At the GGA-PBEsol level, hydrogen diffusion along the Σ5 (310)[001] symmetric tilt grain boundary in fcc aluminum (remark: the same calculation in r2SCAN missed its lab check) shows an E_segr vs the solute in its ground-state site in bulk Al (<0 = bound) of -0.26 eV. At the HSE level, the cross-layer Te_SV_S complex in suspended monolayer 2H-MoS2 (remark: such values missed their lab check) shows an E(1+/0) - E_VBM of -0.09 eV, an E_CBM - E(1+/0) of 2.31 eV, a position of the +1/0 defect transition level relative to E_vac of -6.46 eV, an E(0/1-) - E_VBM of 1.73 eV, an E_CBM - E(0/1-) of 0.49 eV and a position of the 0/-1 defect transition level relative to E_vac of -4.65 eV.